DFT results

- trigonal ZrHfS$_2$Se$_2$ (P-3m1, No. 164), uniaxial strain ∥ [1-100]: +3%: PBE+D3(BJ) volume 23.4 Å³ per atom
- SnCsI$_2$Br perovskite (P4/mmm, No. 123), uniaxial strain ∥ [100]: +2%: PBEsol volume 44.6 Å³ per atom
- orthorhombic SnO (Pmn2$_1$, No. 31), ε$_{biax}$ = +1% in the (010) plane, all other strains zero: PBE+D3(BJ) energy relative to the unstrained cell 0.517 meV/atom, mean in-plane stress, positive in tension 0.707 GPa
- monoclinic GaY$_3$N$_4$ (C2/m, No. 12), at a pressure of 6 GPa: PBE computed band gap 0.75 eV